First-principles data

HLE16 predicts that CdMgSb4Si2 (space group I-4, tetragonal) has a harmonic average of the effective mass of holes over crystal directions of 0.137 mₑ. HSE predicts that K2P2Pt (space group Cmcm, orthorhombic) has a lowest zone-center optical phonon frequency (negative if imaginary) of 35.22 cm^-1. HSE predicts that Hf3Pt2SSe9 (space group P3m1, trigonal) has a calculated lowest direct bandgap of 1.637 eV. HSE predicts that CaInLa2S (space group P4/mmm, tetragonal) has a lowest zone-center optical phonon frequency (negative if imaginary) of 45.22 cm^-1. r2SCAN+D3(BJ)-ATM predicts that BCNa (space group P6_3/mmc, hexagonal) (biaxial ε∥ = -3%, (0001) plane) (remark: doubtful) has a mean electronic dielectric constant ε∞ of 7.586 and an orientationally averaged refractive index in the long-wavelength limit of 2.754. HSE gives AlAs2Bi2Ga3 (space group Pmm2, orthorhombic) (keeping the Ga3AlAs2Sb2 lattice) a calculated lowest direct bandgap of 0.243 eV. r2SCANh gives CdHgSSe3Zn2 (space group Cm, monoclinic) (biaxial ε∥ = +0.75%, (001) plane) a calculated lowest direct bandgap of 1.321 eV. PBEsol0 gives Cs2I6Po (space group I4/m, tetragonal) a calculated lowest direct bandgap of 3.079 eV.